First-principles data

Task: estimate the r²SCAN result for Ni2PtCu3 (space group R-3m).
Answer: m(Pt) 0.06 μ_B

Task: estimate the r²SCAN result for Rb3Cu2PdCl9 (space group P-3m1).
Answer: m(Cu) 0.25 μ_B and m(Pd) -0.48 μ_B

Task: estimate the r²SCAN+rVV10 result for Na2CePaTe4 (space group P2/m).
Answer: m(Ce) 1.15 μ_B and m(Pa) 1.47 μ_B

Task: estimate the r²SCAN+U result for KBaMoF6 (space group P-31c).
Answer: m(Mo) 1.74 μ_B and m(F) 0.03 μ_B

Q: What does r²SCAN give for HfNiRhPt (space group Pmmm)?
A: The m(Hf) is -0.06 μ_B, the m(Ni) is 0.53 μ_B, the m(Rh) is 0.21 μ_B and the m(Pt) is 0.10 μ_B.

Q: What does r²SCAN give for Cu2(HF)2(HF2)F2 (space group C2/c)?
A: The m(Cu) is 0.43 μ_B.

Task: estimate the r²SCAN+U result for NaAgPuBr6 (space group P-31c).
Answer: m(Pu) 4.09 μ_B and m(Br) -0.04 μ_B

Task: estimate the r²SCAN+rVV10 result for CeGdO2Br2 (space group P4mm).
Answer: m(Ce) -0.93 μ_B and m(Gd) 6.85 μ_B

Task: estimate the r²SCAN+rVV10 result for Hg2RhV2S6 (space group C2/m).
Answer: m(Rh) -0.04 μ_B and m(V) 0.95 μ_B

Q: What does r²SCAN+rVV10 give for USnTe4 (space group Cmc21)?
A: The m(U) is 2.14 μ_B.

Task: estimate the r²SCAN+rVV10 result for K3Ce3PaSe8 (space group R-3m).
Answer: m(Ce) 1.01 μ_B and m(Pa) 0.95 μ_B

Task: estimate the r²SCAN+rVV10 result for K2BiPuSe4 (space group P2/m).
Answer: m(Pu) 4.84 μ_B

Task: estimate the r²SCAN result for CePaTi2O8 (space group I-4).
Answer: m(Ce) 0.81 μ_B and m(Pa) 0.09 μ_B

Task: estimate the r²SCAN result for NaCe3GeS7 (space group P6_3).
Answer: m(Ce) 0.99 μ_B

Task: estimate the r²SCAN result for K2ScTiAs2O (space group Immm).
Answer: m(Sc) 0.05 μ_B, m(Ti) 0.61 μ_B and m(As) -0.04 μ_B

Task: estimate the r²SCAN result for Fe6Co (space group C2/m).
Answer: m(Co) 1.90 μ_B

Task: estimate the r²SCAN result for Ni3Pd (space group P6_3/mmc).
Answer: m(Ni) 0.85 μ_B and m(Pd) 0.27 μ_B

Task: estimate the r²SCAN result for TiCrC (space group P-62m).
Answer: m(Ti) -0.22 μ_B and m(Cr) 1.37 μ_B

Q: What does r²SCAN give for CoCuP (space group P4/nmm)?
A: The m(Co) is 0.41 μ_B.

Task: estimate the r²SCAN+U result for FePaF6 (space group Immm).
Answer: m(Fe) 3.50 μ_B and m(Pa) 0.81 μ_B

Q: What does r²SCAN+rVV10 give for In2NpCl8 (space group C2/m)?
A: The m(Np) is 2.83 μ_B.

Q: What does r²SCAN+U give for AgCr3O9 (space group C2221)?
A: The m(Ag) is -0.11 μ_B.

Q: What does r²SCAN+rVV10 give for RaNpS3 (space group Pnma)?
A: The m(Np) is 2.89 μ_B.

Task: estimate the r²SCAN result for Sc (space group Fm-3m).
Answer: m(Sc) 0.64 μ_B